Computed values

formula; space group; case; method; remark; result
LaY5As3P3; No. 8; -; GGA-PBEsol; -; calculated energy gap 0.00 eV
Y2ZnIn; No. 225; -; r²SCAN+SOC; -; "average DOS within approximately ±0.2 eV of the Fermi level 0.640 states/eV per atom; avg. Fermi velocity vF 3.769 10⁵ m/s"
rorisite (CaFCl); No. 129; neutral F vacancy, 48-atom supercell; r²SCAN; -; "total spin magnetic moment of the cell 1 μ_B; maximum local spin moment 0.043 μ_B"
Hf2AlN; No. 166; neutral Hf vacancy, 28-atom supercell; optB86b-vdW; -; average DOS within approximately ±0.4 eV of the Fermi level 0.341 states/eV per atom
CsRbHgTe; F-43m; -; DD-PBE0; -; "calculated max. energy gap near EF 2.777 eV; calculated occupied-unoccupied gap 2.777 eV"
BaCaGa2Si2; No. 194; neutral Ga on the Si site, 36-atom supercell; GGA-PBEsol; -; average DOS within approximately ±0.4 eV of the Fermi level 0.371 states/eV per atom
CrHfCN; P3m1; neutral Hf-on-Cr antisite (site 1 of 3), 48-atom cell, from the pure elements; MS-PBEl; doubtful: it includes the strain energy of another functional's geometry; formation energy -2.26 eV
(100) SrCoSi surface; No. 129; 9.7 Å thick; mBEEF; doubtful: it includes the strain energy of another functional's geometry; surface energy σ 1.14 J/m^2
Cd7S6Se; No. 160; Te-on-S substitution (site 2 of 6), 1 out of 18; WC; doubtful: it includes the strain energy of another functional's geometry; substitution energy E_sub 0.72 eV
Pd6Cu2Ge; No. 189; -; HSE; -; average DOS within approximately ±0.2 eV of the Fermi level 0.271 states/eV per atom
ordered AlTe0.25S0.75; No. 221; -; MS2; -; average DOS within approximately ±0.4 eV of the Fermi level 0.323 states/eV per atom
LiNbO3-type ZnTiO3; R3c; Cu substituting for Zn, 1 in 8; LDA+U; -; "total spin magnetic moment of the cell 1 μ_B; maximum local spin moment 0.661 μ_B"
Ge5Si7; No. 6; neutral Si vacancy (site 6 of 7), 24-atom supercell; HSE; -; calculated occupied-unoccupied gap 0.000 eV
MgZnS2; P-4m2; Ga substituting for Mg, 1 in 8; r²SCAN+D3(BJ)-ATM; -; "calculated max. energy gap near EF 2.567 eV; calculated occupied-unoccupied gap 0.000 eV"
SrTiN2; P4/nmm; (100) surface, 5.8 Å film; HSE12+SOC; -; E_vac − E_CBM 1.38 eV
HfZrSn2S8; No. 10; -; rev-vdW-DF2; -; calculated energy gap 0.00 eV
Ti4N5; I4/m; -; r²SCAN; -; average DOS within approximately ±0.4 eV of the Fermi level 0.248 states/eV per atom
(001) Rh5In6 surface; No. 71; 20.3 Å thick; r²SCAN+SOC; doubtful: it includes the strain energy of another functional's geometry; surface energy σ 1.13 J/m^2
MnPdTe4; No. 10; -; GGA-PBEsol; -; "average DOS within approximately ±0.4 eV of the Fermi level 0.581 states/eV per atom; electron spin polarization in an energy window around EF -22.44 %; maximum local spin moment 2.592 μ_B"
Mn4Co5Ni; No. 123; -; r²SCAN; -; "average DOS within approximately ±0.4 eV of the Fermi level 0.824 states/eV per atom; electron spin polarization in an energy window around EF 14.35 %; maximum local spin moment 3.277 μ_B"
SrEuMg2Bi4; No. 63; -; GGA-PBEsol; -; magnetization M 0.85 μ_B/atom
Hf4CuGaC2; No. 187; neutral Ga on the Hf site (site 2 of 2), 32-atom supercell; r²SCAN; -; average DOS within approximately ±0.4 eV of the Fermi level 0.417 states/eV per atom
(001) thenardite-type Cd2SiO4 surface; -; 5.9 Å thick; GGA-PBEsol; -; E_vac − E_CBM 5.38 eV
(11-20) Mg3Ga surface; No. 187; 7.9 Å thick; HISS; doubtful; average DOS within approximately ±0.2 eV of the Fermi level 0.296 states/eV per atom